Computed values

Formula	Symmetry	Case	Functional	Remark	Isotropic ²⁷Al HFCC [MHz]	²⁷Al anisotropic hyperfine constant b (A∥ = a + 2b) [MHz]
alpha-Al2O3	R-3c	complex formed by La substituting for Al and Y substituting for Al, charge -1, spin 1/2, about C1 symmetry, nucleus: Al with 6 O at 1.83 to 2.01 Å, 2.98 Å from the atom with the most spin	DD-PBE0 on HSE06 geometries	the isotropic part lacks core polarization	16.2	0.41
2H-AlN	-	complex formed by Hf substituting for Al and Ti substituting for Al, charge -1, spin 3/2, about C1 symmetry, nucleus: Al with 4 N at 1.82 to 1.91 Å, 3.18 Å from the atom with the most spin	r2SCAN on HSE06 geometries	the ground state is unsure; the isotropic part lacks core polarization	12.8	0.72